DFT results

Q: What does harmonic transition-state theory on optB88-vdW//rev-vdW-DF2 give for the reaction Al(C2H5)3* → Al(C2H5)2* + C2H5* on Al-terminated RuAl(100) precovered with 2.5 (EtCp) per nm² (1.61 nm² cell) (remark: the same calculation in rev-vdW-DF2 missed its lab check on clean surfaces' barriers; the barrier may be far too high, as the path may not begin at the reactant's lowest pose; the layer rearranges into a higher form than its reference, and a lower one may exist; the search may have missed a lower arrangement of the layer; any barrier to entering the layer is left out; no saddle, and the path may rise further; may be too fast, as any rise to the separated fragments isn't counted)?
A: The log10 of the unblocked reaction probability per gas-surface encounter at 300 °C (no blocking by the layer) is -7.0.

Q: What does PW6B95-D3(BJ)//ωB97X-D3(BJ) give for the vapor-phase conversion of PtHF5 and AlH3 into PtH2F4 and AlH2F by exchange of ligands (remark: not checked against measurements; a species has a lower, rearranged form; strong spin-orbit coupling is left out)?
A: The ΔH_rxn at 298 K is -639.8 kJ/mol.

Q: What does ωB97M-V/SMD//B3LYP-D4 give for Ge–N bond scission in GeF3-NHGe(OH)3 (oxidized Ge nitride surface cluster) by aqueous H2O2 with retention of the O–O bond (3 further explicit waters, etchant at 1 mol/L, associative path) (remark: this method missed its lab check; rough, as its top isn't a saddle)?
A: The overall free-energy barrier ΔG‡ (25 °C, largest climb from the reactants or any earlier minimum, even an off-pathway one) is 52.9 kJ/mol and the log10 of the pseudo-first-order Eyring rate constant per bond in s⁻¹ at 25 °C and 1 mol/L etchant is 3.5.

Task: estimate the ωB97X-D3(BJ) result for the reactant complex of the gas-phase oxidative addition RhCl(CO)2 + PH3 → RhH(PH2)Cl(CO)2 (singlet).
Answer: P–H separation for the bond that undergoes scission in the reaction 1.40 Å, Mayer bond order of the P–H bond broken in the reaction 0.95, distance between the Rh and P atoms that become bonded in the reaction 2.29 Å, Mayer bond index of the Rh-P bond that the reaction creates 0.72, distance between the Rh and H atoms that become bonded in the reaction 3.15 Å and Mayer bond index of the Rh-H bond that the reaction creates 0.00